Within r²SCAN+rVV10, neutral antisite selenium on the tellurium sublattice (site 1 of 2) in Nb2SSeTe2 (P3m1) (simulation box of 24 atoms) (remark: doubtful: the cells may differ in a second way, such as a distortion that only some of them made, so their differences needn't come from the stated change) is found to have a density of states within about 0.4 eV of the Fermi level of 0.597 states/eV per atom. A neutral chlorine-site vacancy (4-fold site) in CsPb2Cl5 (Immm) (supercell size: 32 atoms, reference: pure elements) was studied in GGA-PBEsol, where its formation energy equals 3.26 eV.